- eta-manganese(II) nitride: r2SCAN meta-GGA G 93 GPa, Young's modulus of elasticity 229 GPa
- SrLaGaO4 (strontium lanthanum gallate) (space group P2_12_12_1, No. 19): r2SCAN+U ΔSCF, scaled to measurement estimated E_abs (Ce³⁺, lowest 4f→5d) 3.43 eV